Calculated properties

[DFT (PBEsol)] Rh7V (space group P-6m2): bulk modulus = 291 GPa
[SevenNet-l3i5 (machine-learned potential)] Mn2AlInN (space group P4/mmm): bulk modulus = 103 GPa
[MACE-MPA-0 (machine-learned potential)] Co5Cu2Ag7 (space group P4/mmm): bulk modulus = 118 GPa
[PET-OMat-S (machine-learned potential)] CaINSr (space group P-3m1): bulk modulus = 45 GPa
[PET-OMat-S (machine-learned potential)] AlLaPd (space group Pnma): bulk modulus = 78 GPa
[DFT (PBEsol)] MoSn2 (space group Fddd): bulk modulus = 130 GPa
[hybrid DFT (HSE06)] V5Al (space group C2/m): bulk modulus = 187 GPa
[PET-OMat-S (machine-learned potential)] Mn4NbTi3 (space group Pmmm): bulk modulus = 172 GPa
[DFT (r2SCAN)] B2 RuTi (space group Pm-3m) (remark: doubtful): bulk modulus = 230 GPa
[DFT (r2SCAN)] CuNi3O (space group Pm-3m): bulk modulus = 196 GPa
[DFT (PBEsol)] AsGa2Te (space group P6_3/mmc): bulk modulus = 69 GPa
[DFT (PBEsol)] As7GaIn6 (space group R3): bulk modulus = 57 GPa
[PET-OMAD-S (machine-learned potential)] Ag3Ta (space group Fm-3m): bulk modulus = 155 GPa
[PET-OMat-S (machine-learned potential)] Au8Mg3 (space group C2/m): bulk modulus = 107 GPa
[DFT (PBEsol)] CoCrPPt4 (space group P4/mmm) (remark: doubtful): bulk modulus = 235 GPa
[DFT (PBEsol)] RuSn5U (space group P4/mmm): bulk modulus = 95 GPa